First-principles data

Crystal & System & Theory & Remark & Result \\
\hline
thermal ALD of CoSi on Co/Si-terminated CoSi(100) from CoCl2, then SiH4 & doses: 10 Pa for 2 s then 100 Pa for 10 s, with 5 s purges & a mean-field microkinetic model on r²SCAN+rVV10//rev-vdW-DF2 (worse than guessing on published processes) & this model missed its lab check; growth from the precursor alone may be false; some by-products' volatility is assumed; the slab's lower magnetic state isn't used; no growth of CoSi; that may be false, as this functional puts deposition too far uphill & net Co growth per cycle (100 °C) 0.00 atoms/nm²; net Si growth per cycle (100 °C) 0.00 atoms/nm² \\
thermal ALD of CoSi2 on Si-terminated CoSi2(111) from Co(iPr-amd)2, then SiH3N(CH3)2 & doses: 10 Pa for 2 s then 100 Pa for 10 s, with 5 s purges, iPr-amd: N,N'-diisopropylacetamidinate & a mean-field microkinetic model on RPBE//rev-vdW-DF2 (worse than guessing on published processes) & this model missed its lab check; growth from the precursor alone may be false; the precursor already loosens a ligand as it lands; the model has no sink for the precursor's carbon, so any that stays limits growth; the precursor may be bound too weakly, as this method favours another spin; saturation is unsure, as dense layers rebuild the surface; no growth of CoSi2; that may be false, as this functional puts deposition too far uphill & net Co growth per cycle (400 °C) 0.00 atoms/nm²; net Si growth per cycle (400 °C) 0.00 atoms/nm² \\
Co thermal ALD process Co(CO)₃(NO)/NH₃/H₂ on Co(0001) & doses: 10 Pa for 2 s then 100 Pa for 10 s then 100 Pa for 10 s, with 5 s purges & a mean-field microkinetic model on r²SCAN+rVV10//rev-vdW-DF2 (worse than guessing on published processes) & this model missed its lab check; the model has no sink for the precursor's carbon, so any that stays limits growth; self-limited growth & net Co growth per cycle (100 °C) 12 atoms/nm²; net Co growth per cycle (200 °C) 24 atoms/nm² \\